{"formula": "ScIn7", "sg": "Fm-3m", "xc": "r2SCAN", "modulus of elasticity in shear [GPa]": 7, "Young's modulus (Y) [GPa]": 20}
{"formula": "Y4GeS3", "sg": "R-3m", "xc": "PBEsol", "modulus of elasticity in shear [GPa]": 50, "Young's modulus (Y) [GPa]": 127}
{"formula": "AgSn2Te3", "sg": "Immm", "xc": "r2SCAN", "modulus of elasticity in shear [GPa]": 21, "Young's modulus (Y) [GPa]": 55}
{"formula": "Ag3CoF6", "sg": "P21/c", "xc": "r2SCAN+U", "modulus of elasticity in shear [GPa]": 9, "Young's modulus (Y) [GPa]": 25}
{"formula": "zinc tantalate", "sg": "Imm2", "xc": "r2SCAN", "modulus of elasticity in shear [GPa]": 80, "Young's modulus (Y) [GPa]": 211}
{"formula": "Sc2GeS", "sg": "R-3m", "xc": "r2SCAN", "modulus of elasticity in shear [GPa]": 51, "Young's modulus (Y) [GPa]": 129}
{"formula": "C5H8S2", "sg": "P21/c", "xc": "r2SCAN+D4", "modulus of elasticity in shear [GPa]": 7, "Young's modulus (Y) [GPa]": 17}
{"formula": "Mn2FeB2", "sg": "P4/mbm", "xc": "r2SCAN", "modulus of elasticity in shear [GPa]": 163, "Young's modulus (Y) [GPa]": 393}
{"formula": "Hf2NiP", "sg": "P21/m", "xc": "r2SCAN", "modulus of elasticity in shear [GPa]": 104, "Young's modulus (Y) [GPa]": 260}
{"formula": "Ba2HOI", "sg": "Cmme", "xc": "r2SCAN+rVV10", "modulus of elasticity in shear [GPa]": 14, "Young's modulus (Y) [GPa]": 36}
{"formula": "Ba4Mn3O10", "sg": "Cmce", "xc": "r2SCAN+U", "modulus of elasticity in shear [GPa]": 57, "Young's modulus (Y) [GPa]": 145}
{"formula": "Zn4BeS5", "sg": "I-4", "xc": "r2SCAN+rVV10", "modulus of elasticity in shear [GPa]": 41, "Young's modulus (Y) [GPa]": 105}